In4PN2Sb (Pm) by HISS → lowest zone-center optical phonon frequency (negative if imaginary) 48.57 cm-1
Rb2TeBr4I2 (C2/m), constrained to the K2TeBr4I2 lattice by DFT (PBEsol) → lowest zone-center optical phonon frequency (negative if imaginary) 24.80 cm-1, relative permittivity εr (electronic contribution, averaged over directions) 4.934, directionally averaged long-wavelength refractive index 2.221
Hg2Zn2SeTe3 (P3m1) by DFT (r2SCAN) → lowest zone-center optical phonon frequency (negative if imaginary) 19.24 cm-1
NbBaP2O8 (C2/m), +2.25% axial strain in the [100] direction by MACE-MPA-0 (machine-learned potential) → lowest zone-center optical phonon frequency (negative if imaginary) 18.00 cm-1
LaPd2Ga (R-3m), on the lattice of LaNi2Ga by hybrid DFT (HSE06) → lowest zone-center optical phonon frequency (negative if imaginary) 108.6 cm-1
HfTiNbN3 (I4mm), at 1.5 GPa by DFT (PBEsol) → lowest zone-center optical phonon frequency (negative if imaginary) 132.8 cm-1
CuRuNb2 (Fm-3m) by PET-OMat-S (machine-learned potential) → lowest zone-center optical phonon frequency (negative if imaginary) 91.43 cm-1
HgYNS (R-3m) by r2SCAN+D3(BJ) → lowest zone-center optical phonon frequency (negative if imaginary) 32.12 cm-1